Simulation summary

When the reaction [C2H5O]* + Mo(NtBu)2(NMe2)2 → NMe2* + [C2H5O]Mo(NtBu)2(NMe2) (Mo(NtBu)2(NMe2)2 = bis(tert-butylimido)bis(dimethylamido)molybdenum) at a full inhibitor layer of ethanol (bound by EtOH + OH* → C2H5O* + H2O; 5.4 per nm²) on OH-terminated amorphous Al2O3 (7.2 OH nm⁻²) (1.11 nm² of surface per supercell) is calculated with optB88-vdW//r2SCAN+rVV10 (remark: not checked against measurements; one patch of a glass that a learned potential made; the slab has a lower form), the reaction energy including product desorption, relative to the separated reactants is 1.44 eV. We ran PBE0-D3(BJ)//ωB97X-D3(BJ) (ωB97X-V for some structures) on the gas-phase silylation reaction MoCl5 + SiH4 → Mo(SiH3)Cl4 + HCl (remark: not checked against measurements) and found that its activation enthalpy at 298 K relative to the separated reactants on the doublet surface is 65.0 kJ/mol. When gaseous MoCl5(NHtBu)⁺ (doublet, rearranged, cation of: (tert-butylamido)pentachloromolybdenum) is calculated with ωB97X-D3(BJ) (remark: the ion is at best metastable), the shortest d(Mo–Cl) is 2.155 angstrom and the interatomic distance d(Mo-N) is 2.174 angstrom. We ran ωB97M-V/SMD//B3LYP-D4 on Si-C cleavage by HF(aq) in Si(OH)3-CH2CH2SiH3 (cluster model for SiC or SiCO) (with 3 extra explicit water molecules and 1 M etchant, via an associative route) (remark: this method missed its lab check; the change with temperature is unreliable) and found that its ΔG‡ at 80 °C (maximum rise in G from the reactants or any prior minimum) is 173.7 kJ/mol and its log10 of the Eyring rate constant per bond (s⁻¹) at 80 °C and 1 M etchant is -12.8. We ran RPBE + transition-state theory with a kT/h prefactor on oxygen vacancy near the a-Al2O3/a-In3GaZn2O8 interface (0.6 Å into the amorphous In3GaZn2O8 from interface 2, total charge 0, reaction: the O vacancy + H2 → 2 H on its cations) (remark: one path at one site in one model; more than one step, with one saddle converged; a lower spin state wasn't relaxed; not checked against measurements) and found that its log10 kf (kf in s⁻¹, ZPE-corrected) at 125 °C is 7.1 and its log10 kf (kf in s⁻¹, ZPE-corrected) at 400 °C is 9.7. When the reaction [C4H7O2]* + HfCl4 → Cl* + [C4H7O2]HfCl3 at a full inhibitor layer of butanoic acid (bound by nPrCOOH + OH* → C4H7O2* + H2O; 3.4 per nm²) on OH-terminated amorphous SiO2 (4.1 OH nm⁻²) (A = 1.45 nm², P = 10 Pa) is calculated with transition-state theory on ωB97M-V//r2SCAN+rVV10 (remark: not checked against measurements; one patch of a glass that a learned potential made; the separated products may be too high; the slab has a lower form; with estimated vibrations), the Ea,des of the gaseous product at 250 °C (Arrhenius) is 1.84 eV and the decadic logarithm of the rate constant for release of the gaseous product from the surface in s⁻¹ at 250 °C is 2.3. We ran DFT (r2SCAN) on interstitial O in zinc-blende InP (F-43m) (charge 0) (remark: such values missed their lab check, which had only other elements; one k-point can split like atoms by about 0.3 eV) and found that its ΔEB(P 2p) w.r.t. perfect bulk (initial-state approx., 1 atom, 1.6 Å from defect center) is 0.76 eV, its ΔEB(In 3d) w.r.t. perfect bulk (initial-state approx., 1 atom, 2.1 Å from defect center) is -0.19 eV, its ΔEB(In 3d) w.r.t. perfect bulk (initial-state approx., 1 atom, 2.9 Å from defect center) is -0.23 eV, its ΔEB(P 2p) w.r.t. perfect bulk (initial-state approx., 1 atom, 3.3 Å from defect center) is -0.06 eV, its ΔEB(P 2p) w.r.t. perfect bulk (initial-state approx., 1 atom, 3.4 Å from defect center) is -0.05 eV and its ΔEB(In 3d) w.r.t. perfect bulk (initial-state approx., 1 atom, 3.4 Å from defect center) is -0.20 eV. We ran r2SCAN+rVV10 on wurtzite GaN doped with 16.7% B on the cation sites (-2% biaxially strained (0001) film, disorder represented by a single Ga40B8N48 SQS, concerted polarization flip through the flat-layered hexagonal structure) and found that its volume per cation site at the transition state is 22.38 Å^3, its c/a ratio at the transition state is 1.898 and its computed band gap (at the transition state) is 2.46 eV. We ran r2SCAN+rVV10 on the reaction [C5H7O2]* + Ru(tmm)(CO)3 → [C5H7O2]Ru(tmm)(CO)2* + CO (Ru(tmm)(CO)3 = tricarbonyl(trimethylenemethane)ruthenium) at a full inhibitor layer of acetylacetone (enol) (bound by Hacac + OH* → C5H7O2* + H2O; 3.0 per nm²), less one molecule per cell, on hydroxylated m-ZrO2(-111) with 4.5 × 10¹⁴ bridging OH/cm² (1.33 nm² of surface per supercell) (remark: not checked against measurements; from a constrained structure, not a true saddle; the reference layer relaxed to a lower form) and found that its saddle-point energy relative to the isolated reactants is 1.81 eV and its barrier height measured from the adsorbed state is 2.42 eV. We ran ωB97M-V/SMD//B3LYP-D4 with no outer waters on the aqueous conversion of [NbOCl2(OH)2(H2O)]⁻ (distorted octahedral, singlet) to [NbOCl2(OH)2]⁻ (square pyramidal, singlet) (liquid water as the balancing species) (remark: not checked against measurements) and found that its change in standard Gibbs free energy at 25 °C is 8.2 kJ/mol. We ran PBEsol on HSE06 geometries on the Al_i defect in wurtzite AlN (#186) (charge +2, spin 1/2, about C3v symmetry, nucleus: N with 4 Al at 1.88 to 1.90 Å, 4.72 Å from the atom with the most spin, mean of 3 alike) (remark: this charge is never the stable one; rough, as it's sensitive to the k-mesh) and found that its isotropic part of the nitrogen-14 hyperfine tensor is 4.79 MHz and its axial part b of the ¹⁴N hyperfine interaction (A∥ = a_iso + 2b) is 0.15 MHz. When gas-phase ZrFCl2 fragmenting into ZrCl2 and atomic fluorine is calculated with CCSD(T)//ωB97X-D3(BJ) (remark: not checked against measurements), the dissociation energy at 0 K is 6.87 eV. We ran DFT (r2SCAN) on the Al_Ge defect in alpha-quartz GeO2 (remark: the spin is unsure) and found that its unpaired electron number in the q = +3 state is 2, its unpaired electron number in the q = 0 state is 1 and its unpaired electron number in the q = -1 state is 0.0. When an In atom (bonded to 5 O; 2.59 Å from the defect) at interstitial H (charge +1; as a hydroxyl; nearest metals Zn at 2.4 Å, In at 2.5 Å, Zn at 2.5 Å, In at 2.6 Å and In at 2.6 Å) in a-InGaZnO (In:Ga:Zn = 4:2:3) is calculated with HSE06 on r2SCAN geometries (remark: such values missed their lab check, which had only other elements; a learned potential made the glass; the sign means little, as η is near 1), the ¹¹⁵In quadrupole coupling C_Q (eQV_zz/h) is -208 MHz. When a shorted capacitor of wurtzite Al0.67Sc0.33N (0001) between Ti(0001) electrodes (8 cation planes thick, ordered alloy with zigzag chains of the rarer cation, hcp Ti strained to fit the film, single domain) is calculated with TASK on r2SCAN+rVV10 geometries (remark: the same calculation in HSE06 missed its lab check; an electrode reconstructed; an interface reacted), the conduction-band offset from the electrode Fermi level (P away from the interface) is 1.16 eV, the φBn at the interface where P points from the film into the electrode is 1.46 eV, the Φp (P pointing away from the interface) is 2.72 eV and the Φp (P pointing toward the interface) is 2.43 eV. We ran PBE0-D3(BJ)//ωB97X-D3(BJ) on the gas-phase reaction WCl5 + SiF(OH)(OSiH3)2 → W(OSiF(OSiH3)2)Cl4 + HCl (second reactant: a molecular model of a silanol beside a fluoride; surface modeled: silica) (remark: not checked against measurements; strong spin-orbit coupling is left out) and found that its enthalpy change of the reaction at 298 K is -39.2 kJ/mol.